Simulation summary

| Formula | Space group | Case | Theory | Remark | Result | lab value |
|---|---|---|---|---|---|---|
| S2Cl2⁻(g) → SSCl⁻(g) + Cl(g) | - | parent molecule: disulfur dichloride | ωB97M-V//ωB97X-D3(BJ) | not checked against measurements; a ground state's spin is unsure | dissociation energy at 0 K 1.93 eV | - |
| H-covered Si(001)-2×1 with rebonded SB steps | - | reaction BH3(g) + H* → BH2* + H2(g) (exchange with a surface group; the two bonds swap partners) at a surface Si atom that is rebonded to a step, 4.73 nm² cell | ωB97M-V//r2SCAN+rVV10 | not checked against measurements; a higher saddle may lie on the way; other bonds change too; the saddle covers only a later part of the step | reverse barrier (from the adsorbed products) 0.61 eV | - |
| third intermediate in the aqueous cleavage of the Si-N bond of Si(NH2)3-NHSiH3 (a cluster model of silicon nitride) by water (helped by HF) | - | 3 further explicit waters, etchant at 1 mol/L, associative path; at this point: adduct | ωB97M-V/SMD//B3LYP-D4 | - | Si-N Wiberg bond order (bond to the leaving group) 0.41; intrinsic atomic orbital charge on the central Si 1.73 e; intrinsic atomic orbital charge on the leaving N -0.94 e; Si-O Wiberg bond order (new bond) 0.71 | - |
| bare InP(110) | - | F atom (bonded to In of the surface) of reacted F2 (split into F (on P) and F (on In)), coverage 0.68 per nm² | r2SCAN ΔSCF on r2SCAN+rVV10 geometries | its lab check passed, but had no case like this; other products may be lower | core-level F 1s binding energy (from the vacuum level of the adsorbate-free surface, calibrated to one measured line) 687.40 eV | - |
| gas-phase electron-impact dissociative ionization Pd(CO)3 + e⁻ → CO⁺ + Pd(CO)2 + 2e⁻ | - | - | B2GP-PLYP-D3(BJ)//ωB97X-D3(BJ) | not checked against measurements | thermochemical threshold energy at 0 K 14.82 eV | - |
| atomic O adsorbed on Al/Ni-terminated NiAl(110) precovered with 8.5 CO per nm² | - | supercell area of 0.94 nm² | rev-vdW-DF2 | the surface itself rearranges | shortest bond from adsorbate O to surface Al 1.78 Å; shortest bond from adsorbate O to surface Ni 2.10 Å | - |
| hexagonal NbSi2(11-21) surface | P6_422, #181 | outer planes as cut: NbSi2/Si/NbSi/Si at depths of 0.0/0.3/0.4/1.8 Å | rev-vdW-DF2 | not checked against measurements | work function 4.48 eV | NbSi2 (P6222): work function 4.18 eV (298 K) |
| monoclinic (P21/c) Hf0.5Zr0.5O2 with Ge on 6.25% of the cation sites | - | clamped to the polar phase's (111) plane at +1% biaxial strain, in its own lowest orientation, one quasi-random Hf15Zr15Ge2O64 cell | DFT (LDA) | not checked against measurements; the monoclinic phase is strongly distorted | mean static permittivity (at fixed strain) 35.1; static permittivity normal to the film (at fixed strain, with its long axis at about 55° to the film's normal, its twofold axis at about 55° to the film's normal and the normal within its acute angle) 23.1; mean optical permittivity 5.11; lowest principal static permittivity (at fixed strain) 17.5; middle principal static permittivity (at fixed strain) 25.2; highest principal static permittivity (at fixed strain) 62.5 | - |
| the gas-phase reaction Zn(OiPr)2 → ZnH(OiPr) + Me2CO | - | - | CCSD(T)//PBE0-D3(BJ) | not checked against measurements | reaction enthalpy at 298 K 81.3 kJ/mol | - |
| bare a-InGaZnO4 surface | - | C atom (bonded to 2 C and 2 Co) of intact adsorbed dicobalt hexacarbonyl tert-butylacetylene, adsorbed at a surface density of 0.86 × 10¹⁴ per cm² | PBEsol ΔSCF on r2SCAN+rVV10 geometries | not checked against measurements; one small patch, and a learned potential made the glass | core-level C 1s binding-energy shift (relative to C bonded to 2 C and 2 Co in gaseous CCTBA) -0.19 eV | - |
| Ta2O5 in non-crystalline form | - | reaction Ta-O + NH3 → Ta-NH2 + H-O of one molecule with one Ta-O bond, mean value for 3 representative bonds | r2SCAN+rVV10 | barely checked against measurements; a learned potential made the glass; probably about 0.2 eV too low, to judge by coupled cluster on molecules; the search is unsure in glasses with a metal; at some sites the attacked bond doesn't fully break; at some sites a higher saddle may lie on the way | transition-state energy (relative to the free gas and the empty glass) 1.67 eV | - |
| reaction 2 Zn(C2H5)2(g) + MoO2I2(g) → Mo(s) + 2 Zn(C2H5)I(g) + C2H4(g) + 2 CO(g) + 3 H2(g) | - | - | ωB97M-V with measured sublimation enthalpies | this method missed its lab check | reaction enthalpy at 298 K 0.17 eV | - |